DFT results

AlC2N3Te (Pmmn)
functional: r²SCAN+rVV10
lowest optic-mode frequency ω_opt,min: 26 1/cm
highest Γ-point phonon frequency including LO–TO splitting: 2355 1/cm
total width of the hyperbolic bands: 273 1/cm
lowest IR-active phonon frequency: 56 1/cm

trigonal AgLaPbCl6 (P3, trigonal)
functional: r²SCAN+rVV10
lowest optic-mode frequency ω_opt,min: 19 1/cm
frequency of the highest phonon mode: 243 1/cm

PbZrS3 (Pnma)
functional: r²SCAN+rVV10
lowest optic-mode frequency ω_opt,min: 28 1/cm
highest Γ-point phonon frequency including LO–TO splitting: 346 1/cm

orthorhombic Al2Mo3Si4 (C222, orthorhombic)
functional: DFT-r2SCAN
lowest optic-mode frequency ω_opt,min: 139 1/cm
highest zone-centre vibrational wavenumber excluding the longitudinal-optical (LO) shift: 431 1/cm
RMS phonon frequency: 291 1/cm

Ti2O3(C4O4) (Cmmm)
functional: r²SCAN+rVV10
lowest optic-mode frequency ω_opt,min: 95 1/cm
highest Γ-point phonon frequency including LO–TO splitting: 1816 1/cm
total width of the hyperbolic bands: 683 1/cm
lowest IR-active phonon frequency: 95 1/cm

KMgBr3 (Cmcm)
functional: r²SCAN+rVV10
lowest optic-mode frequency ω_opt,min: 59 1/cm
highest Γ-point phonon frequency including LO–TO splitting: 297 1/cm
total width of the hyperbolic bands: 148 1/cm

Sc(N3)Cl2 (P-1)
functional: r²SCAN+rVV10
lowest optic-mode frequency ω_opt,min: 94 1/cm
highest Γ-point phonon frequency including LO–TO splitting: 2321 1/cm
total width of the hyperbolic bands: 359 1/cm
lowest IR-active phonon frequency: 123 1/cm

tetragonal tungsten tetrachloride oxide (I4, tetragonal)
functional: r²SCAN+D4
lowest optic-mode frequency ω_opt,min: 76 1/cm
highest Γ-point phonon frequency including LO–TO splitting: 921 1/cm
total width of the hyperbolic bands: 158 1/cm
lowest IR-active phonon frequency: 143 1/cm